Calculated properties

DFT-PBEsol run on interstitial C solute at the asymmetric 52.2° Σ75 (3 -4 0)/(2 -11 10) boundary in fcc Ir, position 1 in the MLIP stability order of 160 sites (most stable = 1), coverage of 0.9 solute atoms per nm² (remark: not checked against measurements) finished: E_seg relative to the most stable site in bulk Ir (negative if bound) = -1.72 eV
DFT-PBEsol run on Si at the coincidence interface of Rh(111) with bcc Ta(110), one solute atom per 0.75 nm², matched at 6:5 surface cells, rotated by 19.5°, Ta strained by -0.4% and -2.4% (remark: the same calculation in r2SCAN missed its lab check; an idealized interface, with no sites tried inside the Ta; the conductor would break within itself first) finished: Rice-Wang strengthening energy per solute atom (positive = strengthening, negative = embrittling), solute remaining on the Rh surface = -0.47 eV
TASK on r²SCAN+rVV10 geometries run on 2H-phase MoSe2 (P63/mmc) with 1.56% Br-for-Se substitution (dopant concentration 5.0×10²⁰ cm⁻³), layered bulk, periodic dopants (q = 0), undoped r2SCAN+rVV10 cell, w/o SOC (remark: not checked against measurements; its carriers are neither clearly free nor bound; the conduction band edge is ill-defined) finished: majority-spin energy shift due to doping of the lowest-lying state of the split conduction band bottom = -0.211 eV, percentage spectral weight in the lowest-lying majority-spin level of the split conduction band bottom = 18 %, energy shift upon doping of the second-lowest majority-spin level of the split conduction band minimum = -0.091 eV, spectral weight of the second-lowest level into which the conduction band edge splits (majority spin) = 23 %, shift on doping of the third-lowest level into which the conduction band edge splits (majority spin) = -0.024 eV, spectral weight of the third-lowest level into which the conduction band edge splits (majority spin) = 37 %
rev-vdW-DF2 run on SiF adsorbed on Ni/Si-terminated NiSi(111), surface cell area 1.16 nm² (remark: at best metastable in rev-vdW-DF2; lies above a mixture of thinner and denser layers in rev-vdW-DF2) finished: work function for an areal density of 12.1 adsorbates per nm² = 6.48 eV, mean Bader charge per adsorbate at 12.1 per nm² = 0.09 e
PBEsol on r²SCAN geometries run on Si(100)-(2×1), with one Br on each dimer atom, one impact of a neutral 35 eV Ar atom, incident along the normal, aimed at a point 0.1 Å from the middle of the widest gap between the top atoms, on a line that passes 1.90 Å from Si 1.2 Å below the top and 0.15 Å from Si 2.5 Å below the top, slab at 0 K, at the moment of the greatest force on the projectile (remark: not checked against measurements; one trajectory, not a mean) finished: potential energy referenced to the undisturbed surface and a distant projectile = 17.13 eV
ωB97X-D3(BJ) run on gaseous BI2⁻, singlet, anion of: boron diiodide finished: Hirshfeld charge q(B) = -0.27 e, Hirshfeld charge on each I atom = -0.36 e
RPBE//r²SCAN+rVV10 run on β-Si3N4(0001) (initially 6.0 F/nm² + 6.0 NH/nm²) after 2.0 (N → 3 F) exchanges per nm², removal of one surface atom as SiF4(g), 1.50 nm² surface cell (remark: not checked against measurements; a rebuilt layer, which a real surface needn't reach; an upper bound) finished: removal energy at the easiest site found, with any ligands taken from the surface = 2.80 eV
r²SCAN on r²SCAN+rVV10 geometries run on free-standing (111) slab of nonpolar orthorhombic (Pbcn) HfO2 with 5 cation layers, indices for (a, b, c) = (4.9, 5.7, 5.2) Å, 1 HF(ads) per 48 Å² on each side (remark: not checked against measurements; sensitive to the arrangement of H) finished: unsigned vacuum potential jump ΔV_vac between opposite faces = 0.00 eV
rev-vdW-DF2 run on cleavage of the N,N'-dimethylacetamidinate ligand from CuO(Me-amd) adsorbed on Cu(111) (both fragments remaining adsorbed), Me-amd: N,N'-dimethylacetamidinate (remark: this method puts whole depositions too far uphill) finished: reaction energy for separately adsorbed reactants and products = 0.75 eV
LAK run on LiPd2Sn intermetallic (#225), after r2SCAN structural relaxation (remark: the lattice has imaginary phonons at 295 K in one or more functionals) finished: ballistic-limit conductance per cross-sectional area, current crossing the (001) plane = 0.907 ×10¹⁵ S/m², ballistic-limit conductance per cross-sectional area, current crossing the (110) plane = 0.900 ×10¹⁵ S/m², ballistic-limit conductance per cross-sectional area, current crossing the (111) plane = 0.920 ×10¹⁵ S/m²
DD-r²SCAN run on α-quartz SiO2 (P3221), Mg on Si's site next to interstitial H, net spin 0 μB at charge +1 and 1 μB at charge 0, in a metastable form at charge 0 (remark: it has rearranged away from the named sites) finished: total mass-weighted distortion ΔQ (+1/0) = 10.41 amu^½ Å, largest atomic displacement between the +1 and 0 charge states = 1.11 Å
DFT-r2SCAN run on ZB GaAs, complex of a boron substitutional on gallium and interstitial hydrogen, most stable geometry for each charge state finished: relaxation volume ΔV_rel of the +1 charge state, Fermi energy at the valence band edge = -8.3 Å3, trace of the relaxation volume tensor for q = +1, E_F at the CBM = 9.5 Å3, minimum dE_f/dε over defect orientations for biaxial tensile strain in the (001) plane, q = +1, E_F at the VBM = 22 meV/%, maximum dE_f/dε over defect orientations for biaxial tensile strain in the (001) plane, q = +1, E_F at the VBM = 53 meV/%, rate of change of the formation energy with uniaxial-stress tensile strain along [110], q = +1, Fermi energy at the valence band edge, lowest value over orientations = -12 meV/%, formation energy change per unit tensile strain under [110] uniaxial stress, highest value over orientations, q = +1, E_F at the valence band maximum = 36 meV/%
ωB97M-V//r²SCAN+rVV10 run on hydroxylated β-Ga2O3(010) surface (5.8 terminal OH nm⁻², 5.8 bridging OH nm⁻²), reaction O-H* + Sn(tBu)(NMe2)3 → O-Sn(tBu)(NMe2)2* + HNMe2 (first ligand exchange), 1.37 nm² surface cell (remark: not checked against measurements; includes a rearrangement after desorption; other bonds change too) finished: energy cost of desorbing the gaseous product from the surface = 0.06 eV
HISS run on SiO2 on Si(110), Si dangling bond (backed by three Si, a centre of the Pb family) near the interface, 0.8 Å into the Si from interface 2, total charge 0, reaction: Si• + H2 → Si-H + H (remark: one path at one site in one model; the released atom ends up bonded, not free; the same calculation in HSE06 missed its lab check) finished: ΔE‡ (forward) = 1.19 eV, reverse reaction barrier = 0.44 eV, energy of reaction (final minus initial state) = 0.75 eV
r²SCAN+rVV10 run on a free-standing (111) film of 5 cation layers cut from polar orthorhombic (Pca21) Hf0.5Zr0.5O2, polar axis c, Hf and Zr in alternate planes, 1×2 cell, with 1 × (F⁻ added on the positive face and O replaced by F on the negative face) per 91 Å² cell (remark: not checked against measurements) finished: mean cation–anion bond length in cation layer 1 (numbered from the positively polarized face) = 2.113 Å, mean cation–anion bond length in cation layer 2 (numbered from the positively polarized face) = 2.135 Å, mean cation–anion bond length in cation layer 3 (numbered from the positively polarized face) = 2.137 Å, mean cation–anion bond length in cation layer 4 (numbered from the positively polarized face) = 2.137 Å, mean cation–anion bond length in cation layer 5 (numbered from the positively polarized face) = 2.115 Å
r²SCAN + T-matrix and Boltzmann transport run on beta-SiC, bismuth substitutional on silicon, charge +1, defect conc. 1E20 cm-3, w/o free-carrier scattering (remark: this method missed its lab check on dopants that give free carriers; the defect's scattering is probably a little low) finished: lattice thermal conductivity at 300 K with a boundary scattering length of 20 nm = 30.9 W/m·K, lattice thermal conductivity at 300 K with a boundary scattering length of 100 nm = 68.4 W/m·K, lattice thermal conductivity at 300 K with a boundary scattering length of 1000 nm = 104 W/m·K
DFT-PBEsol run on layered hexagonal (held flat) ZnO with Ca on 8.33% of the cation sites, stress-free, one quasi-random Zn44Ca4O48 cell (remark: not checked against measurements) finished: E − E_wz = 104.4 meV per formula unit
rev-vdW-DF2 run on the reaction Rh(C2H4)2Cp(g) + 3/2 SiH2Cl2(g) → RhSi(s) + CpH(g) + 1/2 SiCl2(g) + 2 C2H4(g) + 2 HCl(g) (remark: this method missed its lab check, putting depositions too far uphill) finished: electronic energy of reaction = 0.80 eV, free energy of reaction, ΔG_r, at 200 °C and a partial pressure of 1 bar for each gas = -1.37 eV, free energy of reaction, ΔG_r, at 300 °C and a partial pressure of 1 bar for each gas = -1.80 eV, free energy of reaction, ΔG_r, at 400 °C and a partial pressure of 1 bar for each gas = -2.22 eV
r²SCAN-D4//ωB97X-D3(BJ) run on gas-phase dissociative ionization e⁻ + AlMe3(NHMe2) → AlMe3⁺ + HNMe2 + 2 e⁻ (remark: not checked against measurements) finished: thermochemical reaction threshold ΔE(0 K) = 9.85 eV
rev-vdW-DF2 run on dissociation step O2(a) → 2 O(a) over Rh(111) with a Cp ligand density of 1.3 nm⁻², surface cell area 1.57 nm² finished: breaking O–O bond length in the transition state = 1.66 Å, magnitude of the imaginary frequency at the transition state in the rigid-slab approximation = 403 cm⁻¹, Bader charge on the adsorbate in the transition state (net) = -0.96 e, ΔE_ZPE‡ for the forward reaction = -0.03 eV
r²SCAN+rVV10 run on clean cobalt (0001) surface, bis(cyclopentadienyl)cobalt adsorbed on a full inhibitor layer of (dimethylamino)trimethylsilane (bound by SiMe3(NMe2) → SiC5H14N* + ½ H2; 2.0 per nm²), less one molecule per cell,, 1.47 nm² supercell (remark: not checked against measurements) finished: ΔE_ads for the molecularly adsorbed state (negative = stable) = -1.14 eV
r²SCAN+rVV10 run on magnesium- and hafnium-codoped wurtzite Al0.67Sc0.33N, with 8.33% and 8.33% of cation sites occupied, respectively, unstressed, disorder represented by a single Al24Sc16Hf4Mg4N48 quasirandom cell finished: mean Bader net atomic charge on aluminum = 2.49 e, mean Bader net atomic charge on scandium = 1.88 e, mean Bader net atomic charge on hafnium = 2.33 e, mean Bader net atomic charge on magnesium = 1.70 e, mean Bader net atomic charge on nitrogen = -2.21 e
PBE0-D3(BJ)//ωB97X-D3(BJ) run on the gas-phase abstraction Ru(C2H5)Cp(CO)2 + CH3 → Ru(CH3CH)Cp(CO)2 + CH4 (remark: the same calculation in ωB97M-V missed its lab check on activation energies) finished: enthalpy barrier at 298 K with respect to the free reactants on the doublet potential energy surface = 21.1 kJ/mol
r²SCAN with semicore states run on amorphous Ga-Zn oxide (Ga:Zn = 2:1), O atom (bonded to 1 Ga and 2 Zn at 1.82 to 1.94 Å), defect-free, quenched sample 2 (remark: such values missed their lab check; a learned potential made the glass) finished: oxygen-17 quadrupolar coupling C_Q = 5.39 MHz